Within HSE06 on r2SCAN+rVV10 geometries, monoclinic (P21/c) HfO2 with La on 12.5% of the cation sites and compensating vacancies on 3.12% of the O sites (clamped to the polar phase's (001) plane at -2% biaxial strain, in its own lowest orientation, one quasi-random Hf28La4O62 cell) (remark: not checked against measurements; the polar phase is strongly distorted) is found to have a highest occupied level relative to that of the polar Pca2_1 film, aligned at the anions of -0.15 eV and a CBM position referenced to the CBM of the polar Pca21 film, using anion alignment of -0.33 eV.